Simulation summary

Formula, Case, Method, Remark, Result
α-cristobalite SiO2(101) with 4.9 Q3 silanols (single Si-OH) per nm², "reaction O-AlEt2* + NH3 → O-AlEt(NH2)* + C2H6 (co-reactant's ligand exchange; following O-H* + AlEt3 → O-AlEt2* + C2H6; the grafted Al is bonded to one O and one OH of the surface), slab model with a 1.63 nm² lateral cell", transition-state theory on ωB97M-V//r2SCAN+rVV10, r2SCAN+rVV10 missed its lab check on barriers, "log10 of the rate of crossing the barrier in s⁻¹ (from the gas at 1 Torr, per free site, 200 °C) 2.5; log10 of the rate of crossing the barrier in s⁻¹ (from the gas at 1 Torr, per free site, 300 °C) 2.5; log10 of the rate of crossing the barrier in s⁻¹ (from the gas at 1 Torr, per free site, 400 °C) 2.4; log10 of the rate constant of crossing the barrier in s⁻¹ (from the adsorbed state, 100 °C) 1.2; log10 of the rate constant of crossing the barrier in s⁻¹ (from the adsorbed state, 200 °C) 3.6; log10 of the rate constant of crossing the barrier in s⁻¹ (from the adsorbed state, 300 °C) 5.1"
"Si0.75Ge0.25 (001) 2x1, clean, fully strained to Si, in-plane strain −1.0%", "reaction AsH3(g) → AsH2* + H* (dissociative adsorption) at the two atoms of one dimer (bare Ge and bare Ge), slab model with a 2.36 nm² lateral cell", transition-state theory on r2SCAN+rVV10, this method missed its lab check on barriers; one random arrangement of the alloy, "log10 of the rate of crossing the barrier in s⁻¹ (from the gas at 1 Torr, per free site, 400 °C) 3.0; log10 of the rate of crossing the barrier in s⁻¹ (from the gas at 1 Torr, per free site, 600 °C) 2.9; log10 of the rate of crossing the barrier in s⁻¹ (from the gas at 1 Torr, per free site, 800 °C) 2.9; log10 of the rate of crossing the barrier in s⁻¹ (from the gas at 1 Torr, per free site, 1000 °C) 2.9"
otherwise H-covered Si(001)-2×1, "reaction Si2H6(g) → SiH3* + SiH3* (dissociative adsorption; SiH3 goes to the Si atom and SiH3 to the C atom) at the two atoms of one dimer (bare Si and bare C), 2.36 nm² cell", transition-state theory on ωB97M-V//r2SCAN+rVV10, r2SCAN+rVV10 missed its lab check on barriers, "log10 of the rate of crossing the barrier in s⁻¹ (from the gas at 1 Torr, per free site, 400 °C) 1.5; log10 of the rate of crossing the barrier in s⁻¹ (from the gas at 1 Torr, per free site, 600 °C) 1.6; log10 of the rate of crossing the barrier in s⁻¹ (from the gas at 1 Torr, per free site, 800 °C) 1.7; log10 of the rate of crossing the barrier in s⁻¹ (from the gas at 1 Torr, per free site, 1000 °C) 1.7; log10 of the rate constant of crossing the barrier in s⁻¹ (from the adsorbed state, 400 °C) 7.7; log10 of the rate constant of crossing the barrier in s⁻¹ (from the adsorbed state, 600 °C) 8.6"
H/Si(001)-(2×1) surface, "reaction SiH3CH3(g) + H* → SiH2CH3* + H2(g) (exchange with a surface group; the two bonds swap partners) at a surface Si atom, simulation box cross-sectional area: 2.36 nm2", transition-state theory on HSE06-D3(BJ)//r2SCAN+rVV10 with a ωB97M-V cluster correction, not checked against measurements, "log10 of the rate of crossing the barrier in s⁻¹ (from the gas at 1 Torr, per free site, 400 °C) -15.9; log10 of the rate of crossing the barrier in s⁻¹ (from the gas at 1 Torr, per free site, 600 °C) -11.6; log10 of the rate of crossing the barrier in s⁻¹ (from the gas at 1 Torr, per free site, 800 °C) -8.9; log10 of the rate of crossing the barrier in s⁻¹ (from the gas at 1 Torr, per free site, 1000 °C) -7.0; log10 of the rate constant of crossing the barrier in s⁻¹ (from the adsorbed state, 400 °C) -7.5; log10 of the rate constant of crossing the barrier in s⁻¹ (from the adsorbed state, 600 °C) -2.9"
"adsorbate-free Ge(100)-p(2×2), buckled dimers", "etch step CH3Cl(g) → CH3 (on 1 Ge) + Cl (on 1 Ge) (CH3Cl breaking its C-Cl bond), periodic surface cell, 1.28 nm² in area", transition-state theory on HSE06-D3(BJ)//r2SCAN+rVV10, not checked against measurements, "log10 of the rate of crossing the barrier in s⁻¹ (from the gas at 1 Torr, per free site, 25 °C) 3.9; log10 of the rate of crossing the barrier in s⁻¹ (from the gas at 1 Torr, per free site, 250 °C) 3.1; log10 of the rate of crossing the barrier in s⁻¹ (from the gas at 1 Torr, per free site, 600 °C) 2.9; log10 of the rate constant of crossing the barrier in s⁻¹ (from the adsorbed state, 25 °C) 5.6; log10 of the rate constant of crossing the barrier in s⁻¹ (from the adsorbed state, 250 °C) 8.4; log10 of the rate constant of crossing the barrier in s⁻¹ (from the adsorbed state, 600 °C) 9.9"
GaAs(110) surface without adsorbates, "reaction AsH3(g) → AsH2* + H* (dissociative adsorption; AsH2 goes to the Ga atom and H to the As atom) at two bonded surface atoms (bare Ga and bare As), slab model with a 1.35 nm² lateral cell", transition-state theory on RPBE//r2SCAN+rVV10, r2SCAN+rVV10 missed its lab check on barriers, "log10 of the rate of crossing the barrier in s⁻¹ (from the gas at 1 Torr, per free site, 400 °C) -6.1; log10 of the rate of crossing the barrier in s⁻¹ (from the gas at 1 Torr, per free site, 550 °C) -4.5; log10 of the rate of crossing the barrier in s⁻¹ (from the gas at 1 Torr, per free site, 700 °C) -3.3"
H-passivated Si(001)-(2×1), "reaction Si3H8(g) + H* → Si2H5* + SiH4(g) (exchange with a surface group; the molecule's Si atom gives one of its own H atoms to the leaving group, and takes the surface's) at a surface Ge atom next to Ge, slab model with a 2.36 nm² lateral cell", transition-state theory on ωB97M-V//r2SCAN+rVV10, not checked against measurements, "log10 of the rate of crossing the barrier in s⁻¹ (from the gas at 1 Torr, per free site, 400 °C) -9.0; log10 of the rate of crossing the barrier in s⁻¹ (from the gas at 1 Torr, per free site, 600 °C) -6.7; log10 of the rate of crossing the barrier in s⁻¹ (from the gas at 1 Torr, per free site, 800 °C) -5.2; log10 of the rate of crossing the barrier in s⁻¹ (from the gas at 1 Torr, per free site, 1000 °C) -4.1; log10 of the rate constant of crossing the barrier in s⁻¹ (from the adsorbed state, 400 °C) -1.3; log10 of the rate constant of crossing the barrier in s⁻¹ (from the adsorbed state, 600 °C) 1.9"
amorphous InGaZnO4 with no adsorbates or capping groups, "etch step CF3I(g) → CF3 (on 1 O) + I (on 2 Zn) (CF3I breaking its C-I bond), simulation box with 1.16 nm² in-plane area", transition-state theory on RPBE//r2SCAN+rVV10, not checked against measurements; one patch of a glass that a learned potential made, "log10 of the rate of crossing the barrier in s⁻¹ (from the gas at 1 Torr, per free site, 250 °C) -11.9; log10 of the rate of crossing the barrier in s⁻¹ (from the gas at 1 Torr, per free site, 600 °C) -6.4; log10 of the rate constant of crossing the barrier in s⁻¹ (from the adsorbed state, 25 °C) -12.9; log10 of the rate constant of crossing the barrier in s⁻¹ (from the adsorbed state, 250 °C) -1.9"
β-Si3N4(0001) with mixed NH2 (6.0 per nm²) and NH (6.0 per nm²) termination, "reaction N-H* + SiMe3Cl → N-SiMe3* + HCl (first ligand exchange), slab model with a 1.50 nm² lateral cell", transition-state theory on RPBE//r2SCAN+rVV10, r2SCAN+rVV10 missed its lab check on barriers, "log10 of the rate of crossing the barrier in s⁻¹ (from the gas at 1 Torr, per free site, 100 °C) -25.0; log10 of the rate of crossing the barrier in s⁻¹ (from the gas at 1 Torr, per free site, 200 °C) -19.9; log10 of the rate of crossing the barrier in s⁻¹ (from the gas at 1 Torr, per free site, 300 °C) -16.5; log10 of the rate of crossing the barrier in s⁻¹ (from the gas at 1 Torr, per free site, 400 °C) -14.1"
hydroxylated monoclinic HfO2(001) surface with a bridging OH density of 7.6 nm⁻², "reaction O-H* + Si2Cl6 → O-Si(SiCl3)Cl2* + HCl (first ligand exchange; SiCl3 = trichlorosilyl), slab model with a 1.06 nm² lateral cell", transition-state theory on rev-vdW-DF2//r2SCAN+rVV10, r2SCAN+rVV10 missed its lab check on barriers; a higher saddle may lie on the way; a lower path may exist, "log10 of the rate of crossing the barrier in s⁻¹ (from the gas at 1 Torr, per free site, 400 °C) -0.1; log10 of the rate constant of crossing the barrier in s⁻¹ (from the adsorbed state, 100 °C) -9.1; log10 of the rate constant of crossing the barrier in s⁻¹ (from the adsorbed state, 200 °C) -4.3; log10 of the rate constant of crossing the barrier in s⁻¹ (from the adsorbed state, 300 °C) -1.3; log10 of the rate constant of crossing the barrier in s⁻¹ (from the adsorbed state, 400 °C) 0.9"
"fluorinated monoclinic ZrO2(-111), with 18.0 F per nm²", "ligand transfer F* + Si(CH3)4 → CH3* + SiF(CH3)3, which hands CH3 to a top Zr atom (originally bonded to 5 F and 3 O), 1.33 nm² cell", transition-state theory on RPBE//r2SCAN+rVV10, "r2SCAN+rVV10 missed its lab check on barriers; a higher saddle may lie on the way; a lower path may exist; other bonds change too; the products lie above the transition state; the starting site has a lower form; the surface is metastable, as it has a lower form", "log10 of the rate of crossing the barrier in s⁻¹ (from the gas at 1 Torr, per free site, 150 °C) -34.5; log10 of the rate of crossing the barrier in s⁻¹ (from the gas at 1 Torr, per free site, 250 °C) -27.8; log10 of the rate of crossing the barrier in s⁻¹ (from the gas at 1 Torr, per free site, 350 °C) -23.3"
"GaN (10-10) surface, otherwise clean", "reaction In(CH3)3(g) + NH2* → NH(In(CH3)2)* + CH4(g) (exchange with a surface group; the two bonds swap partners) at a surface Ga atom, adjacent N-H group, surface supercell of 1.32 nm²", transition-state theory on r2SCAN+rVV10, not checked against measurements; a lower path may exist; other bonds change too, "log10 of the rate of crossing the barrier in s⁻¹ (from the gas at 1 Torr, per free site, 700 °C) -0.9; log10 of the rate of crossing the barrier in s⁻¹ (from the gas at 1 Torr, per free site, 900 °C) -0.8; log10 of the rate of crossing the barrier in s⁻¹ (from the gas at 1 Torr, per free site, 1100 °C) -0.8"